Computed values

## Sr3In4 [Immm, orthorhombic]
PBEsol results
remark: doubtful: it relaxed to a cell whose proportions differ from the given one's by over 8%; without LO-TO splitting
top zone-centre optical mode: 155 cm^-1